Calculated properties

## MgNiFeO4 in Imma
r2SCAN+U results
ΔE$_f$: -1.8 eV atom⁻¹

## KYZrS4 in P21/m
r2SCAN+rVV10 results
ΔE$_f$: -2.0 eV atom⁻¹